Task: estimate the transition-state theory on HSE06-D3(BJ)//r²SCAN+rVV10 with a CCSD(T) cluster correction result for the reaction O-SiH2(NEt2)* + NH3 → O-SiH(NH2)(NEt2)* + H2 (co-reactant's ligand exchange; following O-H* + SiH2(NEt2)2 → O-SiH2(NEt2)* + HNEt2; the grafted Si is bonded to one O of the surface) on α-cristobalite SiO2(101) with 4.9 single silanols per nm² (1.63 nm² cell) (remark: r2SCAN+rVV10 missed its lab check on barriers; a higher saddle may lie on the way).
Answer: base-10 logarithm of the forward reaction rate (s⁻¹ per vacant site) for the gaseous reactant at 1 Torr and 100 °C -11.2, base-10 logarithm of the forward reaction rate (s⁻¹ per vacant site) for the gaseous reactant at 1 Torr and 200 °C -8.6, base-10 logarithm of the forward reaction rate (s⁻¹ per vacant site) for the gaseous reactant at 1 Torr and 300 °C -6.8, base-10 logarithm of the forward reaction rate (s⁻¹ per vacant site) for the gaseous reactant at 1 Torr and 400 °C -5.5, log10 k for the surface reaction of the adsorbed reactant (k in s⁻¹, 100 °C) -9.2 and log10 k for the surface reaction of the adsorbed reactant (k in s⁻¹, 200 °C) -4.8

Task: estimate the transition-state theory on RPBE//r²SCAN+rVV10 result for the reaction SiCl4(g) → SiCl3* + Cl* (dissociative adsorption; the two halves go to neighbouring atoms of two dimers in one row) at whichever two nearby dimer atoms give the lowest path (bare Ge and bare Ge) on clean Ge(001)-(2×1) (periodic surface cell, 2.56 nm²) (remark: r2SCAN+rVV10 missed its lab check on barriers; a lower path may exist).
Answer: log₁₀ of the rate of crossing the barrier from the gas, per free site, in s⁻¹, at p = 1 Torr and T = 300 °C -6.9, log₁₀ of the rate of crossing the barrier from the gas, per free site, in s⁻¹, at p = 1 Torr and T = 400 °C -5.7 and log₁₀ of the rate of crossing the barrier from the gas, per free site, in s⁻¹, at p = 1 Torr and T = 500 °C -4.7

Task: estimate the transition-state theory on RPBE//r²SCAN+rVV10 result for the etch step CH3Cl(g) → CH3 (on 1 Si) + Cl (on 1 Si) (CH3Cl breaking its C-Cl bond) on bare Si(111)-(2×2) with adatoms and rest atoms (1.54 nm^2 surface supercell) (remark: not checked against measurements).
Answer: log10 of the rate per vacant site in s⁻¹ for barrier crossing from the gas phase, 1 Torr and 25 °C -7.8, log10 of the rate per vacant site in s⁻¹ for barrier crossing from the gas phase, 1 Torr and 250 °C -3.6 and log10 of the rate per vacant site in s⁻¹ for barrier crossing from the gas phase, 1 Torr and 600 °C -1.2